Computed values

Task: estimate the r2SCAN+rVV10 result for a top Al atom (originally bonded to 6 F) carrying 2 THF on six-coordinate site of α-AlF₃(011̄2) (1.92 nm² cell) (remark: a state may be metastable).
Answer: net Bader charge on the Al atom 2.64 e, Q_Bader(ligands, total) 0.11 e, outward displacement of the Al atom 1.68 Å, bond length from the Al atom to its nearest bonded surface atom 1.79 Å and number of surface bonds retained by the Al atom 4